Simulation summary

- Sr$_{2}$GeP$_{2}$ in P2$_{1}$/c, No. 14: r2SCAN+rVV10 11 component of the elastic stiffness tensor in Voigt notation 95.8 GPa, 12 component of the elastic stiffness tensor in Voigt notation 27.1 GPa, 13 component of the elastic stiffness tensor in Voigt notation 16.6 GPa, 22 component of the elastic stiffness tensor in Voigt notation 84.4 GPa, 23 component of the elastic stiffness tensor in Voigt notation 25.6 GPa, 33 component of the elastic stiffness tensor in Voigt notation 110 GPa
- Ca8Au2Bi in C2/m: r²SCAN (remark: elastically unstable) 44 component of the elastic stiffness tensor in Voigt notation 13.1 GPa, 55 component of the elastic stiffness tensor in Voigt notation 16.6 GPa, 66 component of the elastic stiffness tensor in Voigt notation -1.0 GPa, 15 component of the elastic stiffness tensor in Voigt notation -4.4 GPa, 25 component of the elastic stiffness tensor in Voigt notation 1.0 GPa, 35 component of the elastic stiffness tensor in Voigt notation 1.2 GPa
- CsMoS$_{2}$O$_{8}$ in P-3, No. 147: r2SCAN+U 15 component of the elastic stiffness tensor in Voigt notation -2.7 GPa
- 1T-palladium diselenide: r2SCAN+rVV10 11 component of the elastic stiffness tensor in Voigt notation 148 GPa, 12 component of the elastic stiffness tensor in Voigt notation 58.4 GPa, 13 component of the elastic stiffness tensor in Voigt notation 40.5 GPa, 33 component of the elastic stiffness tensor in Voigt notation 60.9 GPa, 44 component of the elastic stiffness tensor in Voigt notation 20.0 GPa, 14 component of the elastic stiffness tensor in Voigt notation -11.5 GPa
- GaAg$_{5}$Y$_{6}$ in Cmmm, No. 65: r²SCAN 11 component of the elastic stiffness tensor in Voigt notation 117 GPa, 12 component of the elastic stiffness tensor in Voigt notation 44.3 GPa, 13 component of the elastic stiffness tensor in Voigt notation 55.0 GPa, 22 component of the elastic stiffness tensor in Voigt notation 117 GPa, 23 component of the elastic stiffness tensor in Voigt notation 54.3 GPa, 33 component of the elastic stiffness tensor in Voigt notation 107 GPa
- iron(III) selenate in R-3, No. 148: r2SCAN+U 15 component of the elastic stiffness tensor in Voigt notation 1.4 GPa
- RbNbO3 in P4mm: r²SCAN 11 component of the elastic stiffness tensor in Voigt notation 172 GPa, 12 component of the elastic stiffness tensor in Voigt notation 110 GPa, 13 component of the elastic stiffness tensor in Voigt notation 50.2 GPa, 33 component of the elastic stiffness tensor in Voigt notation 37.4 GPa, 44 component of the elastic stiffness tensor in Voigt notation 34.9 GPa, 66 component of the elastic stiffness tensor in Voigt notation 73.1 GPa
- TiVO4 in P21/c: r2SCAN+U 11 component of the elastic stiffness tensor in Voigt notation 390 GPa, 12 component of the elastic stiffness tensor in Voigt notation 205 GPa, 13 component of the elastic stiffness tensor in Voigt notation 155 GPa, 22 component of the elastic stiffness tensor in Voigt notation 328 GPa, 23 component of the elastic stiffness tensor in Voigt notation 193 GPa, 33 component of the elastic stiffness tensor in Voigt notation 435 GPa
- AlNi$_{4}$V in C2/m, No. 12: r²SCAN 46 component of the elastic stiffness tensor in Voigt notation -29.9 GPa
- Mg$_{5}$ScY$_{4}$ in P4/mmm, No. 123: r²SCAN 11 component of the elastic stiffness tensor in Voigt notation 62.5 GPa, 12 component of the elastic stiffness tensor in Voigt notation 35.4 GPa, 13 component of the elastic stiffness tensor in Voigt notation 38.7 GPa, 33 component of the elastic stiffness tensor in Voigt notation 60.5 GPa, 44 component of the elastic stiffness tensor in Voigt notation 47.8 GPa, 66 component of the elastic stiffness tensor in Voigt notation 45.1 GPa
- SnMn$_{3}$C in Pm-3m, No. 221: r²SCAN 11 component of the elastic stiffness tensor in Voigt notation 187 GPa, 12 component of the elastic stiffness tensor in Voigt notation 47.4 GPa, 44 component of the elastic stiffness tensor in Voigt notation 56.2 GPa
- SnGaPt$_{2}$ in P-6m2, No. 187: r²SCAN 11 component of the elastic stiffness tensor in Voigt notation 179 GPa, 12 component of the elastic stiffness tensor in Voigt notation 143 GPa, 13 component of the elastic stiffness tensor in Voigt notation 97.9 GPa, 33 component of the elastic stiffness tensor in Voigt notation 335 GPa, 44 component of the elastic stiffness tensor in Voigt notation 62.0 GPa
- YbAu in Pm-3m: r²SCAN 11 component of the elastic stiffness tensor in Voigt notation 104 GPa, 12 component of the elastic stiffness tensor in Voigt notation 59.1 GPa, 44 component of the elastic stiffness tensor in Voigt notation 34.5 GPa
- AlNiCaSi$_{2}$ in I-4m2, No. 119: r²SCAN 11 component of the elastic stiffness tensor in Voigt notation 178 GPa, 12 component of the elastic stiffness tensor in Voigt notation 51.6 GPa, 13 component of the elastic stiffness tensor in Voigt notation 60.3 GPa, 33 component of the elastic stiffness tensor in Voigt notation 223 GPa, 44 component of the elastic stiffness tensor in Voigt notation 74.7 GPa, 66 component of the elastic stiffness tensor in Voigt notation 49.4 GPa
- V$_{8}$ZnMg$_{3}$O$_{16}$ in C2, No. 5: r2SCAN+U 46 component of the elastic stiffness tensor in Voigt notation 0.0 GPa
- lithium metaplumbate in C2/c, No. 15: r²SCAN 46 component of the elastic stiffness tensor in Voigt notation -17.1 GPa